{"compound": "a-In–Ga–Zn–O with cation ratio In:Ga:Zn = 3:2:1", "system": "O atom (bonded to 2 Ga and 1 Zn at 1.83 to 1.94 Å), no defects, quench #5", "method": "DFT (r2SCAN)", "remark": "such values missed their lab check; a learned potential made the glass", "¹⁷O quadrupole coupling constant (C_Q) [MHz]": 5.74, "quadrupole asymmetry parameter η": 0.19}
{"compound": "a-In–Ga–Zn–O with cation ratio In:Ga:Zn = 5:1:6", "system": "O atom (bonded to 1 In, 1 Ga and 2 Zn; to 1 In and 3 Zn without the defect; 3.45 Å from the defect) at an O vacancy holding two H (charge 0; as two H on metals; the missing O was bonded to 4 Zn; nearest metals Zn at 1.9 Å, Zn at 1.9 Å, Zn at 1.9 Å, Zn at 2.2 Å and Ga at 3.5 Å)", "method": "DFT (r2SCAN)", "remark": "such values missed their lab check; a learned potential made the glass", "¹⁷O quadrupole coupling constant (C_Q) [MHz]": 2.46, "quadrupole asymmetry parameter η": 0.63}
{"compound": "amorphous In-Zn-O with In:Zn = 2:1", "system": "O atom (bonded to 3 In and 1 Zn at 2.10 to 2.20 Å), no defects, quench #3", "method": "HSE06 on r2SCAN geometries", "remark": "such values missed their lab check; a learned potential made the glass", "¹⁷O quadrupole coupling constant (C_Q) [MHz]": -2.80}
{"compound": "amorphous InGaZnO4 of low density (5.24 g/cm³)", "system": "O atom (bonded to 1 In and 2 Zn; to 2 In and 2 Zn without the defect; 1.92 Å from the defect) at an O vacancy with one H 2.3 Å away (charge +1; as H on metal; the missing O was bonded to 1 In, 1 Ga and 1 Zn; the metals nearest to the vacant site are In at 2.1 Å, Zn at 2.4 Å, Ga at 3.3 Å, In at 3.5 Å and Zn at 3.7 Å)", "method": "HSE06 on r2SCAN geometries", "remark": "such values missed their lab check; a learned potential made the glass; includes a lasting rearrangement of the glass; the sign means little, as η is near 1", "¹⁷O quadrupole coupling constant (C_Q) [MHz]": -5.88}
{"compound": "a-In–Ga–Zn–O with cation ratio In:Ga:Zn = 4:2:3", "system": "O atom (bonded to 1 In, 1 Ga and 1 Zn; 2.89 Å from the defect) at an O vacancy with one H 2.2 Å away (charge -1; as H on metal; the missing O was bonded to 1 In, 1 Ga and 2 Zn; the metals nearest to the vacant site are Zn at 1.4 Å, Ga at 1.5 Å, Zn at 2.0 Å, In at 2.4 Å and Zn at 3.4 Å)", "method": "DFT (r2SCAN)", "remark": "such values missed their lab check; a learned potential made the glass; it may ionize in a larger cell; metals trap two of the electrons, and in HSE06 such forms are almost never as stable as charge +1", "¹⁷O quadrupole coupling constant (C_Q) [MHz]": 5.71, "quadrupole asymmetry parameter η": 0.55}
{"compound": "amorphous Ga-Zn-O with Ga:Zn = 5:1", "system": "O atom (bonded to 2 Ga and 1 Zn; 3.39 Å from the defect) at an O vacancy (charge 0; the missing O was bonded to 1 Ga and 2 Zn; nearest metals Ga at 1.5 Å, Zn at 1.6 Å, Zn at 2.5 Å, Ga at 3.2 Å and Ga at 3.5 Å)", "method": "LAK on r2SCAN geometries", "remark": "such values missed their lab check; a learned potential made the glass", "¹⁷O quadrupole coupling constant (C_Q) [MHz]": 5.48}
{"compound": "a-In–Ga–Zn–O with cation ratio In:Ga:Zn = 1:4:1", "system": "O atom (bonded to 2 In and 1 Ga; 3.94 Å from the defect) at interstitial H (charge +1; as a hydroxyl; nearest metals Ga at 2.2 Å, Zn at 2.4 Å, Ga at 2.7 Å, In at 2.8 Å and In at 2.9 Å)", "method": "DFT (r2SCAN)", "remark": "such values missed their lab check; a learned potential made the glass", "¹⁷O quadrupole coupling constant (C_Q) [MHz]": 5.94, "quadrupole asymmetry parameter η": 0.13}
{"compound": "amorphous In-Zn-O with In:Zn = 1:5", "system": "O atom (neighbours Zn at 1.97 Å (which has 4 O), In at 2.06 Å (4 O), In at 2.10 Å (5 O); 2.43 Å from the defect) at an O vacancy holding one H (charge +1; as H on metal; the missing O was bonded to 2 In and 2 Zn; nearest metals Zn at 1.9 Å, In at 2.2 Å, In at 2.4 Å, Zn at 2.7 Å and Zn at 3.6 Å)", "method": "LAK on r2SCAN geometries", "remark": "such values missed their lab check; a learned potential made the glass", "¹⁷O quadrupole coupling constant (C_Q) [MHz]": 4.95, "quadrupole asymmetry parameter η": 0.47}
{"compound": "a-In–Ga–Zn–O with cation ratio In:Ga:Zn = 2:1:1", "system": "O atom (bonded to 2 Ga and 1 Zn; 2.79 Å from the defect) at interstitial H (charge -1; as a hydroxyl; nearest metals Zn at 2.4 Å, Zn at 2.4 Å, Ga at 2.8 Å, In at 2.9 Å and Ga at 3.0 Å)", "method": "DFT (r2SCAN)", "remark": "such values missed their lab check; a learned potential made the glass; it may ionize in a larger cell; metals trap two of the electrons, and in HSE06 such forms are almost never as stable as charge +1", "¹⁷O quadrupole coupling constant (C_Q) [MHz]": 4.76, "quadrupole asymmetry parameter η": 0.67}
{"compound": "amorphous In-Ga-Zn oxide (In:Ga:Zn = 2:3:1)", "system": "O atom (bonded to 1 In and 2 Ga at 1.86 to 2.16 Å), defect-free, quenched sample 7", "method": "DFT (r2SCAN)", "remark": "such values missed their lab check; a learned potential made the glass", "¹⁷O quadrupole coupling constant (C_Q) [MHz]": 5.46, "quadrupole asymmetry parameter η": 0.39}
{"compound": "amorphous In-Ga-O with In:Ga = 2:1", "system": "O atom (bonded to 3 In and 1 Ga; to 2 In and 1 Ga without the defect; 3.01 Å from the defect) at interstitial H (charge +1; as a hydroxyl; nearest metals Ga at 2.5 Å, In at 2.7 Å, In at 2.8 Å, Ga at 3.1 Å and In at 3.1 Å)", "method": "HSE06 on r2SCAN geometries", "remark": "such values missed their lab check; a learned potential made the glass; includes a lasting rearrangement of the glass", "¹⁷O quadrupole coupling constant (C_Q) [MHz]": 2.76}
{"compound": "amorphous Ga-Zn-O with Ga:Zn = 1:2", "system": "O atom (bonded to 1 Ga and 3 Zn; to 1 Ga and 2 Zn without the defect; 3.87 Å from the defect) at interstitial H (charge -1; as a hydroxyl; nearest metals Zn at 2.4 Å, Zn at 2.5 Å, Zn at 2.6 Å, Zn at 2.6 Å and Ga at 3.2 Å)", "method": "DFT (r2SCAN)", "remark": "such values missed their lab check; a learned potential made the glass; metals trap two of the electrons, and in HSE06 such forms are almost never as stable as charge +1; includes a lasting rearrangement of the glass", "¹⁷O quadrupole coupling constant (C_Q) [MHz]": -2.51, "quadrupole asymmetry parameter η": 0.24}